With MACE-MPA-0 (machine-learned potential), we obtain for Nb2V3W3 (space group Cmmm) a ΔHf of 0.0 eV atom⁻¹.